Simulation summary

Crystal	Symmetry	Theory	avg. altermagnetic splitting ΔE_avg [eV]	Maximum altermagnetic splitting ΔE_max [eV]
NiFeVO5	C2/c	DFT-r2SCAN	0.064	0.33